* α-GaN, iron–magnesium defect pair (Fe_{Ga}–Mg_{Ga}), charge -1, spin 5/2, about Cs symmetry, nucleus: Ga with 4 N at 1.94 to 1.95 Å, 3.19 Å from the atom with the most spin, mean of 2 alike: r2SCAN on HSE06 geometries (remark: the isotropic part lacks core polarization; in a test radical the isotropic part was over 25% off the all-electron value) Fermi contact term for ⁶⁹Ga 7.73 MHz, anisotropic part (A∥ − a_iso)/2 of the ⁶⁹Ga hyperfine interaction 0.94 MHz